First-principles data

With CCSD(T)//ωB97X-D3(BJ), we obtain for the gas-phase dissociation TeEtCl → TeEt + Cl (remark: not checked against measurements) a D_0 of 2.64 eV.

With CCSD(T)//ωB97X-D3(BJ), we obtain for the gas-phase dissociation TeH(vinyl) → Te(vinyl) + H (remark: not checked against measurements) a D_0 of 2.66 eV.

With B2GP-PLYP-D3(BJ)//ωB97X-D3(BJ), we obtain for the gas-phase dissociation ZrCpBr2 → ZrBr2 + Cp (remark: not checked against measurements) a D_0 of 4.96 eV.

Calculations on the TaFCl2 + Cl channel of gas-phase TaFCl3 dissociation with ωB97M-V//ωB97X-D3(BJ) (remark: not checked against measurements; a ground state's spin is unsure; spin-contaminated) yield a D_0 of 4.20 eV.

Calculations on the gas-phase dissociation WClBr2 → WClBr + Br with r²SCAN-D4//ωB97X-D3(BJ) (remark: not checked against measurements; a ground state's spin is unsure) yield a D_0 of 3.90 eV.

Calculations on the ScH(NH2) + H channel of gas-phase ScH2(NH2) dissociation with ωB97M-V//ωB97X-D3(BJ) (remark: not checked against measurements) yield a D_0 of 3.16 eV.

Calculations on the gas-phase dissociation GaHEt2 → GaEt2 + H with r²SCAN-D4//ωB97X-D3(BJ) (remark: not checked against measurements) yield a D_0 of 3.29 eV.

With PBE0-D3(BJ)//ωB97X-D3(BJ), we obtain for the gas-phase dissociation BMe3(NMe3) → BMe3 + NMe3 (remark: not checked against measurements) a D_0 of 0.62 eV.

Calculations on the gas-phase dissociation RuOI2 → RuOI + I with PBE0-D3(BJ)//ωB97X-D3(BJ) (remark: not checked against measurements; a ground state's spin is unsure) yield a D_0 of 2.42 eV.

With B2GP-PLYP-D3(BJ)//ωB97X-D3(BJ), we obtain for the gas-phase dissociation i-C3F7I → CF3CICF3 + F (parent molecule: heptafluoro-2-iodopropane) (remark: not checked against measurements) a D_0 of 4.32 eV.

With ωB97M-V//ωB97X-D3(BJ), we obtain for the gas-phase dissociation BBr3(py) → BBr3 + pyridine (py: pyridine) (remark: not checked against measurements) a D_0 of 1.24 eV.

Calculations on the CF2CFO + F channel of gas-phase CF3COF dissociation (parent molecule: trifluoroacetyl fluoride) with B2GP-PLYP-D3(BJ)//ωB97X-D3(BJ) (remark: not checked against measurements) yield a D_0 of 4.88 eV.

With B2GP-PLYP-D3(BJ)//ωB97X-D3(BJ), we obtain for the gas-phase dissociation Rh(NH2)(chd) → Rh(NH2) + chd (chd: 1,3-cyclohexadiene) (remark: not checked against measurements) a D_0 of 3.45 eV.

Calculations on the gas-phase dissociation MoO2Cl(NEtMe) → MoOCl(NEtMe) + O with ωB97M-V//ωB97X-D3(BJ) (remark: not checked against measurements; a ground state's spin is unsure) yield a D_0 of 6.26 eV.

Calculations on the gas-phase dissociation IrMeCl2 → IrCl2 + CH3 with ωB97M-V//ωB97X-D3(BJ) (remark: not checked against measurements) yield a D_0 of 2.24 eV.

Calculations on the CHF + F channel of gas-phase CHF2 dissociation with CCSD(T)//ωB97X-D3(BJ) (remark: not checked against measurements) yield a D_0 of 4.75 eV.

Calculations on the gas-phase dissociation TaMe → Ta + CH3 with CCSD(T)//ωB97X-D3(BJ) (remark: not checked against measurements; an atom's spin-orbit lowering may be too small) yield a D_0 of 2.44 eV.

With PBE0-D3(BJ)//ωB97X-D3(BJ), we obtain for the gas-phase dissociation BCl2(Me-amd) → BCl(Me-amd) + Cl (Me-amd: N,N'-dimethylacetamidinato) (remark: not checked against measurements) a D_0 of 4.39 eV.

With ωB97M-V//ωB97X-D3(BJ), we obtain for the gas-phase dissociation TaCl3(OtBu) → TaCl3 + OtBu (remark: not checked against measurements; a ground state's spin is unsure; spin-contaminated) a D_0 of 4.62 eV.

With CCSD(T)//ωB97X-D3(BJ), we obtain for the SnF2Cl + Cl channel of gas-phase SnF2Cl2 dissociation (remark: not checked against measurements) a D_0 of 3.62 eV.

Calculations on the gas-phase dissociation dmae → (CH3)2NCH2CH2 + O (parent molecule: 2-dimethylaminoethoxyl radical) with B2GP-PLYP-D3(BJ)//ωB97X-D3(BJ) (remark: not checked against measurements) yield a D_0 of 3.81 eV.

Calculations on the gas-phase dissociation CoCp(C2H4) → CoCp + C2H4 with ωB97M-V//ωB97X-D3(BJ) (remark: not checked against measurements) yield a D_0 of 1.70 eV.

With B2GP-PLYP-D3(BJ)//ωB97X-D3(BJ), we obtain for the gas-phase dissociation BHMeCl → BHMe + Cl (remark: not checked against measurements) a D_0 of 5.28 eV.

With PBE0-D3(BJ)//ωB97X-D3(BJ), we obtain for the gas-phase dissociation Si(NEt2)2 → Si(NEt2) + NEt2 (remark: not checked against measurements) a D_0 of 3.30 eV.

Calculations on the SCl2 + O channel of gas-phase SOCl2 dissociation with r²SCAN-D4//ωB97X-D3(BJ) (remark: not checked against measurements) yield a D_0 of 4.68 eV.

Calculations on the gas-phase dissociation CF3OCH3 → CF3O + CH3 (parent molecule: methyl trifluoromethyl ether) with ωB97M-V//ωB97X-D3(BJ) (remark: not checked against measurements) yield a D_0 of 4.11 eV.

With ωB97M-V//ωB97X-D3(BJ), we obtain for the gas-phase dissociation LaEtCl2 → LaCl2 + C2H5 (remark: not checked against measurements) a D_0 of 2.81 eV.

Calculations on the gas-phase dissociation H2NCH2CH2NH2 → NH2CH2CH2NH + H (parent molecule: ethylenediamine) with ωB97M-V//ωB97X-D3(BJ) (remark: not checked against measurements) yield a D_0 of 4.18 eV.

With CCSD(T)//ωB97X-D3(BJ), we obtain for the dissociation of gaseous NbO2(OH) into NbO2 and OH (remark: not checked against measurements; some of this molecule's thresholds have a large triples correction) a D_0 of 4.91 eV.

With B2GP-PLYP-D3(BJ)//ωB97X-D3(BJ), we obtain for the gas-phase dissociation BMe(AsH3) → B(AsH3) + CH3 (remark: not checked against measurements; a ground state's spin is unsure) a D_0 of 3.69 eV.

Calculations on the Mg(OH) + Cl channel of gas-phase MgCl(OH) dissociation with CCSD(T)//ωB97X-D3(BJ) (remark: not checked against measurements) yield a D_0 of 4.80 eV.

Calculations on the FeO + Cl channel of gas-phase FeOCl dissociation with CCSD(T)//ωB97X-D3(BJ) (remark: not checked against measurements; some of this molecule's thresholds have a large triples correction; a ground state's spin is unsure) yield a D_0 of 4.19 eV.